Within DFT-PBEsol, La3O2S [P-3m1] (remark: without LO-TO splitting) is found to have a highest optical phonon frequency at Γ of 314 cm⁻¹.
SrBaB2O5 [P1] was studied in DFT-r2SCAN, where its crystallographic density D_x equals 4.100 g/cm3, its average nearest-neighbor distance ⟨d_NN⟩ equals 1.636 Å, its a-axis length equals 4.005 Å, its b lattice parameter equals 5.400 Å, its unit-cell edge length c equals 6.532 Å and its average first-shell bond length around the O site equals 1.383 Å.